revTPSS gives the (11-20) surface of CsTlO2 in R-3m (3.5 Å film) (remark: doubtful: it includes the strain energy of another functional's geometry) a γ_surf of 0.2 J/m^2.

BEEF-vdW predicts that La3In2Ga2(010) surface in C2/m (8.3 Å thick film) (remark: doubtful: it includes the strain energy of another functional's geometry) has a γ_surf of 0.9 J/m^2.